Calculated properties

At the r²SCAN+rVV10 level, the reaction Zn-O + H2 → Zn-H + H-O of one molecule with one Zn-O bond in glassy Zn2SiO4 (barrier top at a typical 2.07 Å bond, attacked Zn 5-fold coordinated by O, leaving O bound to 1 Si and 3 Zn at 96°, 117° and 121° to the bond) (remark: a learned potential made the glass; reducing the cations instead may be far more favourable; a higher saddle may lie on the way) shows an imaginary-mode wavenumber with the rest of the host held rigid of 230 cm-1, an interatomic distance from the attacked Zn center to the leaving-group O of 3.07 Å, a Zn–H distance (attacked atom to the molecule's attacking atom) of 1.60 Å, a distance between the molecule's attacking and transferred hydrogen atoms of 1.74 Å and a distance between the leaving O and the transferred H of 0.98 Å.

At the r²SCAN+rVV10 level, the reaction Si-Si + H2 → Si-H + H-Si of one molecule with one Si-Si bond in hydrogenated silicon-rich silicon nitride (SRN, a-SiN:H, H atomic fraction 13%) represented by Si52N56H16 (at one 2.37 Å bond picked as typical, with the attacked Si bonded to 2 N and 2 Si, and the leaving Si to 1 H, 2 N and 1 Si at angles of 100°, 114° and 119° to the bond, at the transition state) (remark: the glass is a bond-switching model; other bonds change too; the highest of 2 saddles; a higher saddle may lie on the way) shows an imaginary-mode wavenumber with the rest of the host held rigid of 635 cm-1, a separation between the attacked Si and the departing Si of 3.01 Å, a Si–H distance (attacked atom to the molecule's attacking atom) of 1.60 Å, a distance between the molecule's attacking and transferred hydrogen atoms of 2.13 Å and a distance between the leaving Si and the transferred H of 2.12 Å.

According to r²SCAN+rVV10, the reaction Sr-O + H2 → Sr-H + H-O of one molecule with one Sr-O bond in glassy SrTiO3 (at one 2.47 Å bond picked for a low product, with the attacked Sr bonded to 8 O, and the leaving O to 1 Ti and 2 Sr at angles of 102° and 117° to the bond, at the transition state) (remark: a learned potential made the glass; other bonds change too; reducing the cations instead may be far more favourable; the attacked bond doesn't fully break; a higher saddle may lie on the way) has an imaginary-mode wavenumber with the rest of the host held rigid of 386 cm-1, an interatomic distance from the attacked Sr center to the leaving-group O of 2.45 Å, a Sr–H distance (attacked atom to the molecule's attacking atom) of 2.50 Å, a distance between the molecule's attacking and transferred hydrogen atoms of 0.95 Å and a distance between the leaving O and the transferred H of 1.30 Å.

According to r²SCAN+rVV10, the reaction B-O + HBr → B-Br + H-O of one molecule with one B-O bond in borophosphosilicate glass with three B and two P to 14 Si (modelled as Si28B6P4O75) (at one 1.35 Å bond picked as typical, with the attacked B bonded to 3 O, and the leaving O to 1 B and 1 Si at an angle of 142° to the bond, at the transition state) (remark: the glass is a bond-switching model; the highest of 2 saddles) has an imaginary-mode wavenumber with the rest of the host held rigid of 309 cm-1, an interatomic distance from the attacked B center to the leaving-group O of 1.54 Å, a distance between the attacked B and the Br of the molecule of 2.54 Å, a separation between the incoming molecule's Br and the transferred H of 1.97 Å and a distance between the leaving O and the transferred H of 1.05 Å.

According to r²SCAN+rVV10, the reaction Si-O + H2S → Si-SH + H-O of one molecule with one Si-O bond in fluorinated silica glass (SiOF) at 7 at.% F (simulated as Si36F8O68) (at one 1.62 Å bond picked for a low transition state, with the attacked Si bonded to 1 F and 3 O, and the leaving O to 2 Si at an angle of 122° to the bond, at the transition state) (remark: the glass is a bond-switching model) has an imaginary-mode wavenumber with the rest of the host held rigid of 731 cm-1, an interatomic distance from the attacked Si center to the leaving-group O of 1.79 Å, a distance between the attacked Si and the S of the molecule of 2.38 Å, a separation between the incoming molecule's S and the transferred H of 1.63 Å and a distance between the leaving O and the transferred H of 1.19 Å.

At the r²SCAN+rVV10 level, the reaction Si-O + CH3OH → Si-OCH3 + H-O of one molecule with one Si-O bond in amorphous organosilica (SiCOH) with a quarter of its siloxane linkages replaced by Si-CH2-Si (represented by Si32C16O48H32) (at one 1.64 Å bond picked for a low product, with the attacked Si bonded to 3 O and 1 C, and the leaving O to 2 Si at an angle of 135° to the bond, at the transition state) (remark: the glass is a bond-switching model) shows an imaginary-mode wavenumber with the rest of the host held rigid of 302 cm-1, an interatomic distance from the attacked Si center to the leaving-group O of 1.98 Å, a distance between the attacked Si and the O of the molecule of 1.84 Å, a separation between the incoming molecule's O and the transferred H of 1.32 Å and a distance between the leaving O and the transferred H of 1.10 Å.

At the r²SCAN+rVV10 level, the reaction Si-H + H2S → Si-SH + H2 of one molecule with one Si-H bond in hydrogenated amorphous SiC with 42 atomic percent hydrogen (simulated as Si40C44H60) (at one 1.49 Å bond picked for a low product, with the attacked Si bonded to 1 H and 3 C, and the leaving H to 1 Si, at the transition state) (remark: the glass is a bond-switching model) shows an imaginary-mode wavenumber with the rest of the host held rigid of 646 cm-1, an interatomic distance from the attacked Si center to the leaving-group H of 1.65 Å, a distance between the attacked Si and the S of the molecule of 2.63 Å, a separation between the incoming molecule's S and the transferred H of 1.47 Å and a H–H distance between the leaving and transferred atoms of 1.18 Å.

At the r²SCAN+rVV10 level, the reaction Ge-Ge + HCl → Ge-Cl + H-Ge of one molecule with one Ge-Ge bond in glassy GeSe (typical 2.47 Å Ge–Ge bond, attacked Ge bonded to 2 Se and 2 Ge, leaving Ge to 2 Se and 2 Ge at angles 91°, 102°, 151° to the bond, transition state) (remark: a learned potential made the glass; the highest of 2 saddles; a higher saddle may lie on the way) shows an imaginary-mode wavenumber with the rest of the host held rigid of 151 cm-1, a separation between the attacked Ge and the departing Ge of 3.15 Å, a distance between the attacked Ge and the Cl of the molecule of 4.51 Å, a separation between the incoming molecule's Cl and the transferred H of 2.26 Å and a distance between the leaving Ge and the transferred H of 1.58 Å.

According to r²SCAN+rVV10, the reaction La-O + H2 → La-H + H-O of one molecule with one La-O bond in glassy LaAlO3 (at one 2.79 Å bond picked for a low transition state, with the attacked La bonded to 6 O, and the leaving O to 4 La at angles of 87°, 127° and 130° to the bond, at the transition state) (remark: a learned potential made the glass; the attacked bond doesn't fully break) has an imaginary-mode wavenumber with the rest of the host held rigid of 437 cm-1, an interatomic distance from the attacked La center to the leaving-group O of 2.97 Å, a La–H distance (attacked atom to the molecule's attacking atom) of 2.70 Å, a distance between the molecule's attacking and transferred hydrogen atoms of 0.88 Å and a distance between the leaving O and the transferred H of 1.43 Å.